We ran r²SCAN on an O atom (bonded to 1 In, 1 Ga and 1 Zn; 2.79 Å from the defect) at an O vacancy holding two H (charge +2; as one H on metal and a hydroxyl; the missing O was bonded to 2 In, 1 Ga and 1 Zn; nearest metals Ga at 1.9 Å, In at 2.2 Å, In at 2.6 Å, Zn at 2.6 Å and Zn at 3.5 Å) in underdense amorphous InGaZnO₄ of density 4.75 g/cm³ (remark: such values missed their lab check; a learned potential made the glass) and found that its C_Q (e²qQ/h) of ¹⁷O is 5.54 MHz and its quadrupole asymmetry parameter η is 0.07.